Tl₂FeSe₂ (#72) / r2SCAN meta-GGA (remark: not the ground state) / ΔEf: -0.41 eV atom⁻¹
Ti3Te4 (R-3) / PBEsol+DMFT / calculated energy gap: 0.00 eV
MnSnSe4 (P2/m), spins 90° spiral / rVV10 / mean nearest-neighbor separation: 2.570 Å
ZrPdSi (#189) / PET-OMat-S (machine-learned potential) / minimum optical phonon frequency ω_min at the Γ point (imaginary modes negative): 91.64 cm⁻¹
Rh3AgCu4 (Cm) / r2SCAN meta-GGA / density of states within about 0.2 eV of the Fermi energy: 1.088 states/eV per atom
Li₇VO₆ (#146) / r2SCAN meta-GGA / hole effective mass mh* harmonically averaged over directions: 1.111 m0
MgPt₄PdSb (#123), +0.75% biaxial strain in the (001) plane / r2SCAN meta-GGA / cell length a: 3.993 Å / lattice parameter c: 7.472 Å / ρ: 14.40 g/cc / mean nearest-neighbor separation: 2.710 Å / minimum first-shell distance around Sb: 2.677 Å / longest Sb bond length in the first coordination shell: 2.677 Å
CdGeO₂ (#8) / rev-vdW-DF2 (remark: doubtful: it relaxed to a cell whose proportions differ from the given one's by over 8%) / cell volume per atom: 13.9 A^3/atom
Y4ZrN5 (I4/m) / r2SCAN+SOC / ΔEf: -1.98 eV atom⁻¹
Ga₃AlBAs₅ (#160) / BEEF-vdW / cell volume per atom: 22.1 A^3/atom
In₈Sn₃ (#12) / DFT (PBEsol) / cell volume per atom: 25.5 A^3/atom
LaRhPdSbAs (#129), -1.5% biaxial strain in the (001) plane / DFT (PBEsol) / strain-induced change in total energy: 5.478 meV atom⁻¹ / mean in-plane stress σ∥ (positive = tensile): -2.599 GPa
CBr₄ (#15), at 8 GPa / r2SCAN+D3(BJ) / hole effective mass mh* harmonically averaged over directions: 1.850 m0
Fe₂NiB₃ (#155) / DFT (PBEsol) / density of states within about 0.2 eV of the Fermi energy: 0.709 states/eV per atom
Nb₂Rh₂GaBi (#122) / HSE06 hybrid DFT / bulk modulus: 170 GPa
PbHg₄S₃Se₂ (#107) / PET-OMAD-S (machine-learned potential) (remark: without LO-TO splitting) / highest optical phonon frequency at Γ: 275 cm⁻¹
Cd₂PbSe₂Te (#156) / HSE06 hybrid DFT / optical absorption threshold at 10 per micron: 2.234 eV / reflectivity at 589 nm: 28.29 % / refractive index at a wavelength of 589 nm: 3.239 / 589 nm extinction coefficient: 0.310 / refractive index at a wavelength of 193 nm: 1.502 / 193 nm extinction coefficient: 1.570
Au₃AsS₄ (#121) / DFT-LDA (remark: doubtful: it includes the strain energy of another functional's geometry) / ΔEf: 0.05 eV atom⁻¹
Zn₃HgSe₂Te₂ (#38) / r2SCAN meta-GGA / optical absorption threshold at 10 per micron: 2.288 eV / reflectivity at 589 nm: 28.11 % / refractive index at a wavelength of 589 nm: 3.221 / 589 nm extinction coefficient: 0.323 / refractive index at a wavelength of 193 nm: 1.928 / 193 nm extinction coefficient: 2.075
SrNiSO₆ (#149) / DFT (PBEsol) / minimum optical phonon frequency ω_min at the Γ point (imaginary modes negative): 129.9 cm⁻¹
C₆H₃I₂NSe₃ (#2) / r2SCAN meta-GGA (remark: doubtful: it includes the strain energy of another functional's geometry) / ΔEf: 0.22 eV atom⁻¹
RuCo₃ (#123), on the lattice of FeCo3 / MGGAC / density of states within about 0.2 eV of the Fermi energy: 0.801 states/eV per atom / spin polarization around the Fermi energy: -46.67 % / maximum atom-resolved spin moment: 2.160 Bohr magnetons
CoRuP₂ (#11), +1% uniaxial strain along [010] / DFT (PBEsol) / density of states within about 0.2 eV of the Fermi energy: 0.360 states/eV per atom
IrGe₄ (#152) / DFT (PBEsol) / density of states within about 0.4 eV of the Fermi energy: 0.248 states/eV per atom
Ir₇Co (#139) / MACE-MPA-0 (machine-learned potential) / Voigt–Reuss–Hill shear modulus: 218.0 GPa / Hill-averaged Young's modulus: 551.5 GPa / highest zone-center phonon frequency of the computed cell: 189.3 cm⁻¹ / νH: 0.265 / longitudinal acoustic velocity (polycrystalline average): 5.740 km/s / transverse acoustic velocity vT in polycrystalline form: 3.247 km/s
ZnCu2GeSe4 (I-4) / PET-OMat-S (machine-learned potential) / ΔEf: -0.36 eV atom⁻¹
RbFeO6I (P312), at 5 GPa / rMGGAC / net spin moment: 0.22 μ_B/atom
MoOBr₂ (#12), at 4 GPa / r2SCAN+rVV10 / cell length a: 12.95 Å / unit-cell parameter b: 3.746 Å / lattice parameter c: 6.732 Å / ρ: 5.743 g/cc / mean nearest-neighbor separation: 2.215 Å / minimum first-shell distance around O: 1.873 Å
Be₃HgS₄ (#215) / PBE0 / calculated energy gap: 4.11 eV
WMoNi2 (P4/mmm), on the lattice of WMoRu2 / r2SCAN meta-GGA / density of states within about 0.2 eV of the Fermi energy: 1.034 states/eV per atom / avg. Fermi velocity vF: 3.369 10⁵ m/s / Voigt–Reuss–Hill shear modulus: 69.93 GPa / Hill-averaged Young's modulus: 181.2 GPa / elastic constant C11: 279.6 GPa / elastic constant C12: 67.92 GPa
Ta₇Co₆ (#166), at 1.5 GPa / r2SCAN meta-GGA / calculated energy gap: 0.00 eV
Pb₄ZnSe₅ (#166) / PET-MAD-S 1.6 (machine-learned potential) (remark: without LO-TO splitting) / highest optical phonon frequency at Γ: 171 cm⁻¹